## monoclinic AlGa<sub>3</sub>SiO<sub>8</sub> (Cm, monoclinic)
PBEsol results
mean electronic dielectric constant ε<sub>∞</sub>: 3.606
mean long-wavelength refractive index: 1.899

## tetragonal Ru<sub>2</sub>NiAl<sub>3</sub> (P4/mmm, tetragonal)
PBEsol results
a-axis length: 2.970 Å
unit-cell parameter c: 8.678 Å
theoretical density: 7.416 g cm⁻³
avg. NN distance r<sub>NN</sub>: 2.538 Å
average bond length from Al to its 14 closest atoms: 2.719 Å

## monoclinic PdSnS<sub>4</sub> (C2/m, monoclinic)
r2SCAN+SOC results
remark: doubtful: it includes the strain energy of another functional's geometry
formation energy: -0.39 eV/atom

## tetragonal VNi<sub>2</sub>Al<sub>2</sub>Ga (I4/mmm, tetragonal)
r2SCAN results
theoretical density: 6.476 g cm⁻³
avg. NN distance r<sub>NN</sub>: 2.508 Å
a-axis length: 3.884 Å
unit-cell parameter c: 19.86 Å
average bond length from Al to its 13 closest atoms: 2.640 Å
average bond length from Ga to its 13 closest atoms: 2.682 Å

## rhombohedral SnPbHf<sub>2</sub>O<sub>6</sub> (R3m, rhombohedral)
HSE06 results
calculated band gap: 3.53 eV

## tetragonal HgZn<sub>4</sub>S<sub>5</sub> (I-4m2, tetragonal)
PBEsol results
Debye temperature from elastic wave velocities: 293.8 K

## GeSiO4 (Cmmm), +4.5% shear strain between [001] and [100]
PET-OMat-S+D3(BJ) (machine-learned potential) results
E<sub>strain</sub>: 11.67 meV/atom
shear stress σ<sub>s</sub>: 9.530 GPa

## tetragonal Na<sub>4</sub>SeS (P4/mmm, tetragonal)
N12 results
V/N: 24.1 Å³/atom